First-principles data

BLYP gives Ag3Cu2Ni3Sn4 (P2/m, monoclinic) (remark: doubtful: it relaxed to a cell whose proportions differ from the given one's by over 8%) a formation energy per atom of 0.16 eV atom⁻¹.
vdW-DF-cx gives Al3Ga2Sb5 (Cm, monoclinic) (remark: doubtful: it includes the strain energy of another functional's geometry) a formation energy per atom of -0.11 eV atom⁻¹.
PBEsol predicts that D1a Ni4W has a formation energy per atom of -0.13 eV atom⁻¹.
PBEsol predicts that Fe3Mn2 (C2/m, monoclinic) has a formation energy per atom of 0.07 eV atom⁻¹.
r2SCAN predicts that a sheet of HfPtSSe3 (Cm) (1 layer) (remark: doubtful: it includes the strain energy of another functional's geometry) has a formation energy per atom of -0.97 eV atom⁻¹.
LAK predicts that iron(III) tantalate (FeTaO4) (C2/m, monoclinic) (remark: doubtful: it includes the strain energy of another functional's geometry) has a formation energy per atom of -2.66 eV atom⁻¹.
PBEsol predicts that Ag2GeMgS3Te (Cc, monoclinic) has a formation energy per atom of -0.44 eV atom⁻¹.
When MgO (Fm-3m) is measured, the formation enthalpy is -143.84 kcal/mol (fcc, 298 K). r2SCAN predicts that magnesium oxide (MgO) has a formation energy per atom of -3.04 eV atom⁻¹.
r2SCAN predicts that TiPdGe (P-62m) has a formation energy per atom of -0.71 eV atom⁻¹.
Measurements on MgBr2 (P-3m1) find a formation enthalpy of -524 kJ/mol (CdI2 type). PBE+D3(BJ) predicts that CdI2-type magnesium bromide has a formation energy per atom of -1.75 eV atom⁻¹.
Experiment gives VPO5 (phase not stated) a formation enthalpy of -2.4556 eV/atom (298 K). MS2 gives vanadyl phosphate (VPO5) (C2/m, monoclinic) (remark: doubtful: it includes the strain energy of another functional's geometry) a formation energy per atom of -2.31 eV atom⁻¹.
PBEsol predicts that Au2Cu5 (C2/m, monoclinic) has a formation energy per atom of 0.00 eV atom⁻¹.
PET-OMAD-S+D3(BJ) (machine-learned potential) predicts that MoSTe (R3m, rhombohedral) has a formation energy per atom of -0.64 eV atom⁻¹.
LDA predicts that Co3NiGeSi3 (Pm) has a formation energy per atom of -0.48 eV atom⁻¹.
r2SCAN predicts that Mo2O7SVW (Cm, monoclinic) (remark: doubtful: it includes the strain energy of another functional's geometry) has a formation energy per atom of -1.92 eV atom⁻¹.
MS2 gives Ti2TaNbO8 (Immm) (remark: doubtful: it includes the strain energy of another functional's geometry) a formation energy per atom of -2.99 eV atom⁻¹.